Q: What does vdW-DF2 give for Y6As2SbBi3 (space group C2/m) (at 4 GPa)?
A: The density of states within about 0.4 eV of the Fermi level is 0.159 states/eV per atom.

Q: What does DFT (PBEsol) give for NiAu$_{6}$Al (space group P4/mmm, #123) (remark: doubtful)?
A: The density of states within about 0.4 eV of the Fermi level is 0.496 states/eV per atom.

Q: What does DFT (PBEsol) give for Sn$_{4}$Mg$_{2}$S$_{3}$Se$_{3}$ (space group C2/m, #12) (at a pressure of 6 GPa)?
A: The density of states within about 0.4 eV of the Fermi level is 0.082 states/eV per atom.

Task: estimate the r2SCAN+D3(BJ) result for Sr2Cu2O5 (space group Pbam) (-1% uniaxial strain along [001]).
Answer: density of states within about 0.4 eV of the Fermi level 0.400 states/eV per atom, energy relative to the unstrained cell 0.603 meV/atom and uniaxial stress, positive in tension -1.746 GPa

Task: estimate the DFT (PBEsol) result for Ga$_{7}$P$_{2}$Bi$_{4}$Sb (space group R3m, #160).
Answer: density of states within about 0.4 eV of the Fermi level 0.125 states/eV per atom

Q: What does vdW-DF-cx give for VSn$_{3}$S$_{8}$ (space group P3m1, #156)?
A: The density of states within about 0.4 eV of the Fermi level is 0.250 states/eV per atom, the spin polarisation near the Fermi level is 78.67 % and the largest spin moment on one atom is 1.209 μB.

Q: What does HSE06 hybrid DFT give for Mn$_{2}$Rh$_{3}$Ge (space group P6$_{3}$/mmc, #194) (remark: not the ground state)?
A: The density of states within about 0.4 eV of the Fermi level is 0.449 states/eV per atom, the spin polarisation near the Fermi level is 2.73 % and the largest spin moment on one atom is 4.465 μB.

Task: estimate the r2SCAN meta-GGA result for BaSb4O6 (space group P4/mmm) (on the lattice of BaV4O6).
Answer: density of states within about 0.4 eV of the Fermi level 0.173 states/eV per atom, shear modulus (Hill average) 105.6 GPa, Young's modulus (Hill average) 293.9 GPa, elastic constant C11 709.6 GPa, elastic constant C12 348.0 GPa and elastic constant C13 344.4 GPa

Q: What does r2SCAN meta-GGA give for Ti$_{2}$TaNbCo$_{12}$ (space group P4/mmm, #123) (under uniaxial strain of -1.6% in the [100] direction)?
A: The density of states within about 0.4 eV of the Fermi level is 0.997 states/eV per atom, the energy relative to the unstrained cell is 2.291 meV/atom and the uniaxial stress, positive in tension is -3.900 GPa.

Q: What does rev-vdW-DF2 give for Ge5Si7C4 (space group Pm) (at 5 GPa)?
A: The density of states within about 0.4 eV of the Fermi level is 0.097 states/eV per atom.

Q: What does TM give for Ti$_{3}$SnSe$_{3}$Te$_{5}$ (space group P3m1, #156) (lattice parameters set to Ti$_{3}$VSe$_{3}$Te$_{5}$ values)?
A: The density of states within about 0.4 eV of the Fermi level is 0.611 states/eV per atom.

Task: estimate the rev-vdW-DF2 result for TaB2F8 (space group C2/m).
Answer: density of states within about 0.4 eV of the Fermi level 0.597 states/eV per atom

Q: What does vdW-DF give for Hf3Zr2MnGaSb2 (space group Amm2) (no spin)?
A: The density of states within about 0.4 eV of the Fermi level is 0.948 states/eV per atom.

Q: What does DFT (PBEsol) give for Ag$_{3}$ZrSe$_{4}$ (space group Amm2, #38)?
A: The density of states within about 0.4 eV of the Fermi level is 0.377 states/eV per atom and the energy relative to the Fmm2 order is 12.83 meV/atom.

Q: What does DFT (PBEsol) give for Y$_{4}$GeBiSe$_{2}$ (space group Imma, #74) (at a pressure of 1.5 GPa)?
A: The density of states within about 0.4 eV of the Fermi level is 0.286 states/eV per atom.

Task: estimate the MS-B86bl result for Ga$_{3}$B$_{4}$N$_{4}$P$_{3}$ (space group R3m, #160) (lattice parameters set to Al$_{3}$B$_{4}$N$_{4}$P$_{3}$ values).
Answer: density of states within about 0.4 eV of the Fermi level 0.097 states/eV per atom

Task: estimate the r2SCAN meta-GGA result for Nb$_{2}$VN$_{3}$ (space group Cm, #8) (under uniaxial strain of +2.4% in the [100] direction).
Answer: density of states within about 0.4 eV of the Fermi level 0.260 states/eV per atom, energy relative to the unstrained cell 9.293 meV/atom and uniaxial stress, positive in tension 12.50 GPa

Task: estimate the HLE17 result for BaCd$_{2}$ (space group Imma, #74).
Answer: density of states within about 0.4 eV of the Fermi level 0.845 states/eV per atom

Task: estimate the rev-vdW-DF2 result for TaMo$_{3}$S$_{8}$ (space group Imm2, #44).
Answer: density of states within about 0.4 eV of the Fermi level 0.281 states/eV per atom

Q: What does DFT (PBEsol) give for Mo2C (space group Pbcn) (+1.5% biaxial strain in the (100) plane, other dimensions held)?
A: The density of states within about 0.4 eV of the Fermi level is 0.572 states/eV per atom, the energy relative to the unstrained cell is 11.43 meV/atom and the mean in-plane stress, positive in tension is 9.808 GPa.

Task: estimate the WC result for HfCuPb (space group Pnma, #62) (biaxially strained by +1% in the (100) plane).
Answer: density of states within about 0.4 eV of the Fermi level 0.533 states/eV per atom

Task: estimate the DFT-LDA result for Ir$_{2}$AgCuAl$_{2}$ (space group P4mm, #99).
Answer: density of states within about 0.4 eV of the Fermi level 0.534 states/eV per atom

Task: estimate the SG4 result for ordered TaSe$_{0.25}$S$_{2.75}$ (space group Pm, #6) (biaxially strained by +2% in the (010) plane).
Answer: density of states within about 0.4 eV of the Fermi level 0.211 states/eV per atom

Task: estimate the DFT-LDA result for TaWS$_{5}$ (space group C2/c, #15) (at a pressure of 4.5 GPa).
Answer: density of states within about 0.4 eV of the Fermi level 0.528 states/eV per atom